polar orthorhombic (Pca21) HfO2 with Si on 6.25% of the cation sites and Ce on 6.25% of the cation sites (stress-free, one quasi-random Hf28Si2Ce2O64 cell, single domain, axis 1 the long one and 3 along the polarization as counted from fluorite) was studied in LDA (remark: not checked against measurements), where its elastic constant C11 equals 337 GPa, its elastic constant C22 equals 353 GPa, its elastic constant C33 equals 355 GPa, its elastic constant C23 equals 119 GPa, its elastic constant C13 equals 116 GPa and its elastic constant C12 equals 131 GPa.
The Ni_{i} defect in ordered In0.125Al0.875N (space group Cm) (ordered alloy) was studied in HSE (remark: a lower state may be missing; less sure for a partly filled d or f shell; the host's gap may be too narrow; this method missed its lab check), where its transition level above valence band (+2/+1) equals 1.84 eV, its transition level below conduction band (+2/+1) equals 2.71 eV, its transition level above valence band (+1/0) equals 2.99 eV and its transition level below conduction band (+1/0) equals 1.56 eV.
Within RPBE//rev-vdW-DF2, breakdown of Al(C2H5)3 already adsorbed on Al/Co-terminated CoAl(110) into Al(C2H5)2* and C2H5* (remark: this method puts whole depositions too far uphill) is found to have a reaction energy (each species adsorbed separately) of -0.45 eV.
O vacancy decorated with 2 F atoms near the amorphous HfO2/amorphous In3GaZn2O8 interface (0.5 Å deep in a-In3GaZn2O8, measured from interface 2) was studied in HISS (remark: one site in one model; the defect moves or rebonds away from this site; a lower structure may be missing; not checked against measurements), where its passivation reaction energy (negative if exothermic) exchanging atoms with F2 molecules (Fermi level at mid-gap of amorphous In3GaZn2O8) equals -5.01 eV and its passivation reaction energy (negative if exothermic) from 2 HF, releasing H2 (Fermi level at mid-gap of amorphous In3GaZn2O8) equals 1.07 eV.